Calculated properties

According to DFT-r2SCAN, MnAg₂AuS₄ (space group No. 121) (+1% (001) biaxial strain) has an ε⊥ (normal to the (001) plane) of -1.900 %.